[DD-PBE0 on HSE06 geometries] alpha-quartz silicon dioxide (P3_221), complex formed by B at the Si position and N at the O position, charge -1, spin 1/2, about C1 symmetry, nucleus: O with 1 B at 1.47 Å and 1 Si at 1.58 Å, 2.43 Å from the atom with the most spin: ¹⁷O Fermi contact term = -4.62 MHz, anisotropic ¹⁷O hyperfine coupling constant b (A∥ = a + 2b) = -3.58 MHz, C_Q(¹⁷O) = -6.10 MHz, net unpaired spin inside the atomic Voronoi polyhedron = 0.017 electrons
[r2SCAN on HSE06 geometries] monoclinic HfO2 (P21/c), interstitial Hf, charge +1, spin 1/2, about C1 symmetry, nucleus: O with 4 Hf at 2.11 to 2.25 Å, 2.24 Å from the atom with the most spin (remark: in a test radical the isotropic part was over 25% off the all-electron value): ¹⁷O Fermi contact term = -6.80 MHz, anisotropic ¹⁷O hyperfine coupling constant b (A∥ = a + 2b) = -2.32 MHz